Calculated properties

orthorhombic LaPS in Pnma; GGA-PBEsol; average volume per atom: 22.2 A^3/atom
NaLaZr2O6 in P4/mmm; GGA-PBEsol; average volume per atom: 13.7 A^3/atom